1. monoclinic In3NAsSb(010) surface (space group #8), 8.2 Å film: DFT (PBEsol) electron affinity 4.25 eV
2. rhombohedral B5PAs3Sb(11-20) surface (space group #160), 5.1 Å film: HSE06 hybrid DFT calculated band gap 0.00 eV
3. monoclinic Ca2Zr3O8 (space group #12): DFT (PBEsol) bulk modulus 123 GPa
4. BaPdTe, (110) film, about 11 Å thick (on the ordered crystal's own axes), with Sr for the outermost Ba: HISS electron affinity 2.87 eV
5. ZrTaNb2 (space group P4/mmm): optB88-vdW elastic constant C33 187.7 GPa, elastic constant C44 23.26 GPa, Poisson's ratio (Hill average) 0.410
6. Pt6Cu5As (space group Immm): DFT (PBEsol) (remark: without LO-TO splitting) highest zone-center phonon 233 cm-1
7. rhombohedral barium titanate (space group #160): r2SCAN meta-GGA elastic constant C11 260.5 GPa, elastic constant C12 72.51 GPa, elastic constant C13 32.96 GPa, elastic constant C33 240.4 GPa, elastic constant C44 40.72 GPa
8. tetragonal Sc3Pd2Cu(110) surface (space group #123), 4.6 Å film: r2SCAN+D3(BJ) density of states within about 0.2 eV of the Fermi level 0.862 states/eV per atom
9. monoclinic Ca4IrZn (space group #15): MACE-MPA-0 (machine-learned potential) volume 29.4 Å³/atom
10. C11b Ti2Pd, Re_{Ti} defect, 1 in 18: r2SCAN+SOC substitution energy 1.01 eV
11. Mg3Y3Pd2Au (space group P-62m): mBEEF density of states within about 0.2 eV of the Fermi level 0.797 states/eV per atom
12. orthorhombic Ca3Zn (space group #63), Hf_{Ca} defect (6-fold site), 1 in 18: HSE06 hybrid DFT density of states within about 0.4 eV of the Fermi level 0.803 states/eV per atom
13. Y2PTe (space group R-3m): PET-OMAD-S (machine-learned potential) volume 24.8 Å³/atom
14. tetragonal Mg2CuGaS4 (space group #121), Ag_{Cu} defect, 1 in 5: WC calculated widest gap near the Fermi level 1.490 eV, calculated gap between filled and empty levels 1.490 eV
15. monoclinic In2Ga2P3As (space group #8), Cd_{In} defect (next to 4 P), 1 in 8: HSE06 hybrid DFT (remark: doubtful: it includes the strain energy of another functional's geometry) substitution energy 1.24 eV
16. monoclinic Ca2PdAu (space group #11): HSE06 hybrid DFT (remark: doubtful: it includes the strain energy of another functional's geometry) formation energy -0.78 eV/atom
17. orthorhombic Mg2FeGa3(110) surface (space group #63), 9.0 Å film: PET-OMat-S (machine-learned potential) surface energy 0.73 J/m2
18. hcp Ni (space group P63/mmc), Al substituting for Ni, 1 in 36: r2SCAN meta-GGA lattice constant a 2.450 Å, lattice constant c 4.065 Å, mean distance from the doped site to its 12 nearest neighbours 2.471 Å, change in volume per atom 0.380 %
19. Fr2AgF6 (space group Fm-3m), Zn substituting for Ag, 1 in 4: r2SCAN+rVV10 (remark: doubtful: a missing or small moment may come from starting with too little spin, or none) density of states within about 0.4 eV of the Fermi level 0.576 states/eV per atom
20. rhombohedral Ga3Al2P4Sb(11-20) surface (space group #160), 5.9 Å film: r2SCAN+SOC (remark: doubtful: it includes the strain energy of another functional's geometry) surface energy 0.83 J/m2
21. trigonal VTiTaC3 (space group #156): r2SCAN+rVV10 density of states within about 0.4 eV of the Fermi level 0.337 states/eV per atom
22. Sr4NiPt11Ga16 (space group I4mm): r2SCAN+rVV10 density of states within about 0.4 eV of the Fermi level 0.397 states/eV per atom
23. monoclinic Rb5H3Cl2 (space group #12): DFT (PBEsol) lowest optical phonon at the zone centre (negative if imaginary) 32.40 cm⁻¹
24. skippenite (Bi2Se2Te) (space group R-3m), Ta substituting for Bi, 1 in 14: r2SCAN+rVV10 lattice constant a 4.252 Å, lattice constant c 29.29 Å, mean distance from the doped site to its 6 nearest neighbours 2.735 Å, change in volume per atom -0.995 %